compound & case & theory & remark & result \\
\hline
pristine Co(0001) & surface Co atom (bonded to 9 Co, and to Cl and Sn of the adsorbate; 0.1 Å above the adsorbate-free surface's top heavy atom) beside reacted SnCl4 (split into Sn (on Co) and 4 × Cl (on Co)), 1.19 nm⁻² coverage & r²SCAN on r²SCAN+rVV10 geometries & other products may be lower & Bader charge on Co in the ground state 0.07 e; Bader charge of Co with the core hole (hole charge included) -0.03 e; ground-state local spin moment of Co 1.81 μB; local spin moment ms(Co) with the core hole present 0.45 μB \\
Co_i in amorphous GeSe & for q = +1, averaged over cells with only the lowest-energy site of each counted & DFT-r2SCAN & a learned potential made the glass; charge or spin leaves the guest in some cells & Bader partial charge of cobalt 0.18 e; spin moment of the whole cell (N↑ − N↓) 1 μB \\
α-cristobalite SiO2 (101) with silanol number αOH = 4.9 nm⁻² (single silanols) & Co atom (in CoHS; bonded to S, and to 2 O of the surface) of the adsorbed product of the step O-Co(C5H5)* + H2S → O-Co(SH)* + CpH (earlier: CoCp2 binds at O-H and loses Cp as CpH), 0.61 nm⁻² coverage & r²SCAN on r²SCAN+rVV10 geometries & the product may have lower forms & Bader charge on Co in the ground state 1.12 e; ground-state local spin moment of Co 2.57 μB \\